DFT results

cubic diindium trioxide, magnesium–magnesium complex (Mg_In–Mg_In), charge -1, spin 1/2, on the In site with 6 O at a mean 2.18 Å and the In site with 6 O at a mean 2.19 Å, about C1 symmetry, nucleus: O with 1 Mg at 2.10 Å and 3 In at 2.17 to 2.24 Å, 2.62 Å from the atom with the most spin
functional: PBEsol on HSE06 geometries
remark: this charge is never the stable one
¹⁷O hyperfine coupling (A_xx + A_yy + A_zz)/3: -13.0 MHz
axial component of the ¹⁷O hyperfine tensor, (A∥ − A_iso)/2: -25.0 MHz
¹⁷O NQCC: 1.88 MHz
site spin magnetisation (Voronoi-cell integration): 0.160 electrons

amorphous InGaZnO_x (In/Ga/Zn molar ratio 2/3/1), O atom (neighbours Ga at 1.87 Å (which has 4 O), Ga at 1.91 Å (3 O), In at 2.24 Å (6 O); 5.46 Å from the defect) at an O vacancy holding one H (charge 0; as H on metal; the missing O was bonded to 1 In, 2 Ga and 1 Zn; nearest metals Ga at 1.8 Å, Ga at 2.2 Å, In at 2.4 Å, Zn at 2.9 Å and Ga at 3.6 Å)
functional: HSE06 on r2SCAN geometries
remark: a learned potential made the glass; it may ionize in a larger cell; this form is never the stable one in HSE06
N_s↑ − N_s↓ in the atom's PAW sphere: 0.010 electrons
p-projected spin density integrated over the atomic PAW sphere: 0.041 electrons

In atom migration along the coincidence-matched Rh(111)/TiN(111) heterointerface with Ti-terminated TiN, domain-matched at 16:13 surface unit cells, 13.9° twist, TiN carrying strains of -0.4% and -0.4%
functional: r2SCAN
remark: this method missed its lab check; an idealized interface
energy penalty for substitutional occupancy by In relative to its most stable state there: 0.00 eV

an N vacancy near the interface of pseudomorphic Al0.25Ga0.75N on GaN(0001), 1.0 Å into the Al0.25Ga0.75N from interface 1, the Ga face, (0001), of GaN against Al0.25Ga0.75N
functional: HSE06
remark: one site in one model; this method missed its lab check
+3/+1 trap level above the GaN valence band edge: 0.47 eV
+1/0 trap level above the GaN valence band edge: 3.14 eV
0/-1 trap level above the GaN valence band edge: 3.20 eV

rutile germanium(IV) oxide, vacancy–zirconium complex (v_Ge–Zr_Ge), at the lowest point of the migration energy curve
functional: HSE06
remark: a rival form or path lies close; not checked against measurements
minimum principal component of the elastic dipole tensor, charge state -4, Fermi level at the valence band maximum (positive for expansion): 22.2 eV
middle principal elastic dipole moment at charge -4, Fermi level at VBM (sign convention: positive expands the crystal): 34.2 eV
P_max(q = -4, E_F = E_VBM), largest eigenvalue of the elastic dipole tensor (positive = expansion): 37.2 eV

clean m-HfO2(001), surface O atom (bonded to 2 Hf, and to Al of the adsorbate; level with the adsorbate-free surface's top heavy atom) beside intact adsorbed AlMe3, coverage 0.95 × 10¹⁴ cm⁻²
functional: HSE06 ΔSCF on r2SCAN+rVV10 geometries
remark: its lab check passed, but had no case like this; the surface is metastable, as it has a lower form; at best metastable, as a reacted form is lower
E_B(O 1s) (adsorbate-free surface E_vac = 0, calibrated to one experimental line): 535.92 eV
ΔBE(O 1s) vs. the substrate peak: -0.13 eV

(101) face of α-cristobalite (SiO2) bearing 4.9 single silanols (≡Si–OH) per square nanometre, reaction O-AlBr2* + NH3 → O-AlBr(NH2)* + HBr (co-reactant's ligand exchange; following O-H* + AlBr3 → O-AlBr2* + HBr; the grafted Al is bonded to one O and one OH of the surface), periodic cell with a 1.63 nm² cross section
functional: HSE06-D3(BJ)//r2SCAN+rVV10 with a ωB97M-V cluster correction
remark: r2SCAN+rVV10 missed its lab check on barriers; a lower path may exist; the saddle covers only part of the step; the saddle may be that of another motion
ΔE‡ relative to the adsorbed reactants: 2.10 eV
ΔE‡ relative to separated reactants: 0.90 eV

initially unpassivated In0.5Ga0.5As(110) with chlorine adsorbed to an areal density of 16.5 atoms/nm², removal of one surface atom as AsCl3(g), lateral cell area of 1.46 nm²
functional: r2SCAN+rVV10
remark: not checked against measurements; a rebuilt layer, which a real surface needn't reach; an upper bound; the alloy is an ordered stand-in
removal energy at the easiest site found, with any ligands taken from the surface: 1.68 eV

the reaction Al(Me-amd)* → Al* + Me-amd* on Al/Cu-terminated η2-CuAl(001) (axes b < c < a), Me-amd: N,N'-dimethylacetamidinate
functional: r2SCAN+rVV10//rev-vdW-DF2
remark: the same calculation in rev-vdW-DF2 missed its lab check; the barrier may be far too high, as the path may not begin at the reactant's lowest pose; DFT didn't follow the whole path
barrier height from the adsorbed reactant to the transition state: 0.58 eV

bare AlN(10-10) surface with no adsorbates, band of the antisymmetric C-H stretch of CH3 bonded to N (mixed with the C-H stretch of CH3 bonded to N; the 3rd highest in wavenumber of 3 such; 2 modes per cell) at the reacting site after the step Hf(NMe2)4 → Hf(NMe2)3* + NMe2*, lateral cell size 0.9 nm²
functional: r2SCAN+rVV10
remark: the product may have lower forms
intensity-weighted harmonic frequency ΣI_iω_i/ΣI_i: 2950 cm-1
anharmonic frequency (Morse estimate): 2820 cm-1
ω_harm (D in place of H): 2175 cm-1

amorphous Ga-Zn mixed oxide with a molar Ga-to-Zn ratio of 5:1, O atom (bonded to 3 Ga; 2.19 Å from the defect) at an O vacancy (charge +2; the missing O was bonded to 2 Ga and 1 Zn; nearest metals Zn at 2.2 Å, Ga at 2.4 Å, Ga at 2.9 Å, Zn at 3.3 Å and Ga at 3.3 Å)
functional: r2SCAN
remark: not checked against measurements; a learned potential made the glass; includes a lasting rearrangement of the glass; without the cell's charged background, about 0.2 eV higher per unit of positive charge; with the core hole its sign may differ
initial-state oxygen 1s core-electron binding energy minus its mean value in the film without defects: 0.19 eV
initial-state contribution to the O 1s binding energy shift, referenced to the same atom with no defect present: 0.26 eV

Zr adatom defect in free-standing monolayer h-BN
functional: dielectric-dependent range-separated hybrid r2SCAN
remark: the electrons may not be bound; such values missed their lab check
ε(−/0) − E_v: 6.93 eV
(0/-1) charge transition level relative to the vacuum level: -0.91 eV

Ru in Fm-3m, in biaxial tension in (110), equal strains in the plane, free along its normal
functional: RPBE
remark: not checked against measurements; in r2SCAN an instability sets in before the peak
first-peak true stress of the perfect crystal in biaxial tension: 40.0 GPa
biaxial ε_eng at σ_peak: 14 %

zincite (zinc monoxide), magnesium–silver complex (Mg_Zn–Ag_Zn), charge 0, spin 1/2, about C1 symmetry, nucleus: O with 1 Mg at 1.92 Å, 2 Zn at 1.97 to 1.99 Å and 1 Ag at 2.09 Å, 2.09 Å from the atom with the most spin
functional: DD-PBE0 on HSE06 geometries
¹⁷O hyperfine coupling (A_xx + A_yy + A_zz)/3: -19.6 MHz
axial component of the ¹⁷O hyperfine tensor, (A∥ − A_iso)/2: -24.0 MHz
¹⁷O NQCC: -2.77 MHz
site spin magnetisation (Voronoi-cell integration): 0.141 electrons

SiHI2 on Ni-terminated δ-Ni2Si(100) (b < a < c setting) with 5.7 I nm⁻² preadsorbed, simulation cell of 1.05 nm² in the surface plane
functional: r2SCAN+rVV10//rev-vdW-DF2
remark: the same calculation in rev-vdW-DF2 missed its lab check on clean surfaces; an adsorbed state may be short-lived
change in E_ads with respect to the pristine surface (positive = less strongly bound): 1.76 eV

a free-standing (001) film of 6 cation layers cut from antipolar orthorhombic (Pbca) ZrO2, indexed on a 10.1 × 5.3 × 5.1 Å cell, at -1.5% biaxial strain, bare
functional: LDA on r2SCAN+rVV10 geometries
remark: not checked against measurements; it may have no barrier to the lower form; only metastable
surface formation energy (mean of both faces, relative to the equally strained crystal): 1.96 J/m2
ΔE vs. unstrained bulk m-phase (P21/c): 546.2 meV per cation
absolute difference in E_vac between the top and bottom surfaces: 0.00 eV

zircon-type hafnium(IV) silicate, titanium dopant on a hafnium site, charge -2, spin 1, about Cs symmetry, nucleus: Hf with 8 O at 2.06 to 2.36 Å, 3.51 Å from the atom with the most spin
functional: HSE06
remark: hardly checked against measurements for such a metal; the isotropic part lacks core polarization
¹⁷⁷Hf principal hyperfine coupling constant (smallest in magnitude): 4.50 MHz
principal component of A(¹⁷⁷Hf) with the second-largest magnitude: 4.76 MHz
¹⁷⁷Hf principal hyperfine coupling constant (largest in magnitude): 4.98 MHz

interstitial H near the interface of SiO2 on Si0.75Ge0.25(110) strained to Si, 1.3 Å into the amorphous SiO2 from interface 1, bonded to 1 O at charge +1, bonded to 1 Si at charge -1
functional: TASK
remark: one site in one model; its rebonding leaves an atom further out short of a bond; the same calculation in HSE06 missed its lab check
spacing of the (q/q−1) and (q+1/q) charge transition levels, U_eff = ε(q/q−1) − ε(q+1/q), at q = 0: 0.19 eV

reaction of H3PO4 with Hf(OH)3–OHf(OH)3 (model compound for HfO2) that cleaves the Hf–O linkage in aqueous solution, no explicit water beyond the model, etchant concentration 1 mol·L⁻¹, initial binding of the new group at the metal
functional: ωB97M-V/C-PCM//B3LYP-D4
remark: this method missed its lab check; the metal has fewer neighbors than in many solids, so may react far more easily than its film; the metal may hold too few waters; ωB97M-V's barriers on metals are below measured ones; forms with a further bridge, which can be much lower, were left out
ΔG‡ at 25 °C (maximum rise in G from the reactants or any prior on- or off-path minimum): 82.9 kJ/mol
log10 of the pseudo-first-order Eyring rate constant per bond in s⁻¹ at 25 °C and 1 mol/L etchant: -1.7

4H-carborundum, titanium–gallium complex (Ti_Si–Ga_Si), 4H polytype, charge 0, spin 1/2, on the hexagonal site of Si and the quasi-cubic site of Si, about Cs symmetry, nucleus: Si with 4 C at 1.85 to 1.90 Å, 1.85 Å from the atom with the most spin, mean of 2 alike
functional: PBEsol on HSE06 geometries
remark: probably depends on the cell's size; the isotropic part lacks core polarization
A_iso(²⁹Si): 6.61 MHz
anisotropic ²⁹Si hyperfine constant b (A∥ = a + 2b): -0.31 MHz

BPSG (Si28B6P4O75 model, Si:B:P = 14:3:2), reaction P-O + H2S → P-SH + H-O of one molecule with one P-O bond, mean of representative bonds, n = 3
functional: rev-vdW-DF2 on r2SCAN+rVV10 geometries
remark: the same calculation in r2SCAN+rVV10 missed its lab check on reaction energies; the glass is a bond-switching model
reaction energy relative to the gas-phase molecule and the pristine glass (negative = exothermic): 0.59 eV

protolytic cleavage of a ligand from ZrF4 by (CH3)3CNH2 yielding Zr((CH3)3CNH)F3 and HF in the gas phase
functional: ωB97X-D3(BJ)
length of the newly formed Zr–N bond in the first product: 2.01 Å
Mayer bond order between the newly bonded Zr and N atoms in the first product: 1.00
Hirshfeld partial charge on the Zr atom of the first product: 0.89 e
r_H–F (new bond in product 2): 0.93 Å
H-F Mayer BO (bond formed, product 2): 0.97

ordinary Si–O bond near the interface between the SiO2 film and Si0.5Ge0.5(001) strained to match Si, 0.8 Å into the amorphous SiO2 from interface 1, total charge 0, reaction: Si-O + HF → Si-F + H-O
functional: HISS + transition-state theory with a kT/h prefactor
remark: one path at one site in one model; an end point may not be fully relaxed; not checked against measurements
log10 of the ZPE-corrected forward rate constant in s⁻¹ at 125 °C: -8.6
log10 of the ZPE-corrected forward rate constant in s⁻¹ at 400 °C: 0.4
log10 k_r (s⁻¹, ZPE-corrected, T = 125 °C): 8.8
log10 k_r (s⁻¹, ZPE-corrected, T = 400 °C): 10.7

amorphous InGaZnO_x (In/Ga/Zn molar ratio 2/1/3), Zn atom (bonded to 4 O; 3.53 Å from the defect) at an O vacancy holding two H (charge 0; as two H on metals; the missing O was bonded to 4 In; nearest metals In at 2.2 Å, In at 2.3 Å, In at 2.4 Å, In at 2.8 Å and Zn at 3.0 Å)
functional: HSE06 on r2SCAN geometries
remark: such values missed their lab check; a learned potential made the glass
⁶⁷Zn quadrupole coupling C_Q (eQV_zz/h): 10.7 MHz